ThCaLi2Te4 [P2/m, monoclinic]; r²SCAN; wavenumber of the lowest-lying optical phonon at the Brillouin zone centre (negative if imaginary) 49.33 cm-1; ε_∞ (isotropic average) 6.832; zero-frequency electronic refractive index (directional average) 2.614
NaLaZrO4 [P4/nmm]; GGA-PBEsol; wavenumber of the lowest-lying optical phonon at the Brillouin zone centre (negative if imaginary) -73.26 cm-1